- Ru_Ti at the (113) twin boundary in C54 TiSi2, one solute atom per 0.72 nm², with a the shortest axis and c the longest: r2SCAN (remark: not checked against measurements) impurity segregation energy at the most favourable site with respect to a substitutional lattice site in bulk TiSi2 (negative = exothermic) -1.14 eV
- Mn in place of Si at the coincidence-lattice heterointerface of C54 TiSi2(001) and Ti-terminated TiN(111), substituting on the most compressed Si site, one solute atom per 1.38 nm², matched at 7:19 surface cells, rotated by 4.2°, TiN strained by -3.1% and -3.6%, with a the shortest axis and c the longest: r2SCAN (remark: not checked against measurements; an idealized interface, with no sites tried inside the TiN; may depend strongly on the coverage; the host has moments that may be an artifact; the interface was relaxed in a higher electronic state) E_seg vs. substitutional solute in bulk TiSi2 (E_seg < 0: segregation favored) -0.19 eV